Calculated properties

1. polar orthorhombic (Pca21) HfO2 with Ca on 3.12% of the cation sites and compensating vacancies on 1.56% of the O sites, (001) film at -3% biaxial strain, one quasi-random Hf31CaO63 cell: r2SCAN+rVV10 mean Bader charge of Ca 1.57 e, mean Bader charge of Hf 2.72 e, mean Bader charge of O -1.36 e
2. tetragonal (P42/nmc) phase of Hf₀.₅Zr₀.₅O₂ doped with Ca on 3.12% of cation sites, with 1.56% of the O sites vacant for charge compensation, epitaxially strained to the (001) plane of the polar phase at -1% biaxial strain, in its own lowest-energy orientation, single Zr₁₆Hf₁₅CaO₆₃ SQS: r2SCAN+rVV10 mean Bader charge of Ca 1.58 e, mean Bader charge of Hf 2.73 e, mean Bader charge of Zr 2.70 e, mean Bader charge of O -1.36 e